First-principles data

Task: estimate the rev-vdW-DF2 result for vtms adsorbed on Al/Cu-terminated η2-CuAl(001) (axes b < c < a) (vtms: vinyltrimethylsilane, SiC5H12).
Answer: shortest bond from adsorbate C to surface Al 2.03 Å, C-C bond length within the adsorbate 1.54 Å and C-Si bond length within the adsorbate 1.89 Å

Task: estimate the rev-vdW-DF2//r2SCAN+rVV10 result for the reaction NH3(g) → N(surface) + 3/2 H2(g) on N-covered Rh(100) at a coverage of 3.5 N atoms/nm², starting from the clean surface (lateral cell area of 1.15 nm²) (remark: r2SCAN+rVV10 missed its lab check).
Answer: mean reaction energy (from zero up to this coverage) 0.25 eV

Q: What does r2SCAN give for C_O-H complex near the a-HfO₂/a-InGaZnO₄ interface (in the amorphous InGaZnO₄, 6.7 Å away from interface 1) (remark: one site in one model; one charge is only metastable; the glass itself may hold the carrier; the passivant doesn't stay bonded at the defect; includes a wider rearrangement of the stack; the same calculation in HSE06 missed its lab check)?
A: The transition level above valence band of amorphous InGaZnO4 (+2/+1) is 1.73 eV.

Task: estimate the CCSD(T)//ωB97X-D3(BJ) result for the ligand-exchange pathway from WH(O)F₃ + AlH₃ to WH₂(O)F₂ + AlH₂F in the gas phase (remark: not checked against measurements).
Answer: reaction enthalpy at 298 K -79.2 kJ/mol

Task: estimate the r2SCAN+rVV10 result for carbon on an outer N site in a free-standing WSi₂N₄ monolayer.
Answer: most stable charge with Fermi level in mid gap -1 e

Task: estimate the r2SCAN result for an O atom (bonded to 3 In; to 4 In without the defect; 3.25 Å from the defect) at interstitial H (charge +1; as a hydroxyl; nearest metals In at 2.5 Å, In at 2.6 Å, In at 2.7 Å, In at 2.8 Å and In at 3.0 Å) in amorphous In2O3 (remark: not checked against measurements; a learned potential made the glass; without the cell's charged background, about 0.2 eV higher per unit of positive charge; with the core hole its sign may differ).
Answer: initial-state O 1s binding-energy shift (relative to its element's mean in the defect-free film) -0.10 eV and initial-state O 1s binding-energy shift (relative to the same atom without the defect) -0.11 eV

Q: What does PBEsol + non-self-consistent spin-orbit coupling on rescaled r2SCAN geometries give for a freestanding [110]-oriented nanowire, 0.97 nm in diameter, of Al-Hf compound Al₃Hf (#139) (D022, Al₁₈Hf₆ per repeat unit, i.e. 24 atoms)?
A: The density of states at the Fermi level is 0.616 states/(eV atom).

Q: What does r2SCAN give for Si at the Rh/SiO₂ coincidence phase boundary, (111) plane of Rh against the O-terminated (0001) plane of α-quartz SiO₂ (minimum-energy site, areal solute density 1/0.81 nm⁻², commensurate 13:4 surface cells, θ = 13.9°, ε(SiO₂) = -1.5%, -1.5%) (remark: an idealized interface, with no sites tried inside the SiO2)?
A: The Bader charge of the Si solute is 2.98 e and the Voronoi volume of the Si solute is 9.4 Å³.

Task: estimate the r2SCAN ΔSCF result for a Zn atom (neighbours O at 1.90, 1.98, 1.99 and 2.04 Å; nearest metal Zn at 2.82 Å; 2.39 Å from the defect) at an O vacancy (charge +2; the missing O was bonded to 2 In and 1 Zn; nearest metals Zn at 2.4 Å, Zn at 2.6 Å, In at 2.7 Å, In at 3.0 Å and In at 3.1 Å) in amorphous In-Ga-Zn oxide (In:Ga:Zn = 2:1:3) (remark: not checked against measurements; a learned potential made the glass; without the cell's charged background, about 0.2 eV higher per unit of positive charge).
Answer: core-level Zn 2p binding-energy shift (relative to its element's mean in the defect-free film) 0.69 eV

Task: estimate the r2SCAN result for In_Al in Mo-Al compound Mo₃Al (#223) (rich limits from the elemental reference phases or the onset of spontaneous vacancy formation, neglecting secondary compound phases) (remark: not checked against measurements).
Answer: solution energy (Mo-rich, In from bulk In) 0.65 eV and solution energy (Al-rich, In from bulk In) 1.67 eV

Task: estimate the ωB97M-V/C-PCM//B3LYP-D4 result for aqueous HF etching of the Hf–O bond of Hf(OH)₃-OY(OH)₂(H₂O) (cluster model of doped/mixed HfO₂) (1 M etchant, 3 more waters treated explicitly, bond from the metal to the incoming group forms first) (remark: this method missed its lab check; a structure keeps a stray imaginary mode; includes the metal's uptake of water; the metal may hold too few waters; forms with a further bridge, which can be much lower, were left out).
Answer: Gibbs energy of the intermediate relative to the separated reactants (with the bond whole and a new group other than water on the metal, 25 °C) -206.3 kJ/mol

Task: estimate the r2SCAN result for an H atom (neighbours In at 1.96 Å (which has 6 O), In at 2.00 Å (5 O); nearest O at 2.65 and 2.67 Å) at interstitial H (charge -1; as H on metal; nearest metals In at 2.0 Å, In at 2.0 Å, Ga at 3.0 Å, Ga at 3.2 Å and In at 3.5 Å) in a-In-Ga-O (cation ratio In:Ga = 2:1) (remark: such values missed their lab check, which had only other elements; a learned potential made the glass; usually not the lowest form at this charge; includes a lasting rearrangement of the glass).
Answer: quadrupole coupling C_Q of ²H 0.034 MHz and field-gradient asymmetry η 0.55